Computed values

With DFT (r2SCAN), we obtain for Co2IrSc4(0001) surface in R-3m (14.2 Å film) a D(E) averaged from about 0.2 eV below to about 0.2 eV above E_F of 0.612 states/eV per atom.
With hybrid DFT (HSE06), we obtain for a (110)-oriented film of RuV (about 8 Å thick) a D(E) averaged from about 0.2 eV below to about 0.2 eV above E_F of 0.654 states/eV per atom.